Q: What does HSE06@PBE give for a (110) film of MgZnO2 (about 8 Å thick ({100} on the underlying cubic axes), with Sn for the outermost Zn)?
A: The EA is 2.56 eV.

Task: estimate the PBEsol result for a neutral silver monovacancy (V_Ag) in Ag2ReCl6 [R-3] (36-site supercell, all Δμ = 0 relative to the elemental phases) (remark: doubtful: it includes the strain energy of another functional's geometry).
Answer: formation energy 0.17 eV

Task: estimate the r²SCAN+rVV10 result for Ga2SeS [P-6m2].
Answer: a-axis lattice constant 3.669 Å and lattice constant c 15.79 Å

Q: What does r²SCAN give for Ge3SiO8 [P2/m]?
A: The average volume per atom is 8.9 Å3/atom.

Q: What does r²SCAN give for Au3Cu3Ni2 [P2/m] (remark: doubtful: the average over energy may be far from the value at the Fermi level itself, and can even change the other way)?
A: The electronic density of states near the Fermi level (within about 0.4 eV) is 0.602 states/eV per atom.

Task: estimate the LDA result for the (100) surface of rutile WO2 [P42/mnm] (4.9 Å film).
Answer: electronic density of states near the Fermi level (within about 0.2 eV) 0.520 states/eV per atom

Task: estimate the PBEsol result for a (11-20)-oriented surface of palladium monoselenide [P63/mmc] (film thickness 3.9 Å).
Answer: electronic density of states near the Fermi level (within about 0.2 eV) 1.003 states/eV per atom

Q: What does PBEsol give for a (110)-oriented film of CdAgLi2 (ca. 9 Å thick)?
A: The WF is 3.83 eV.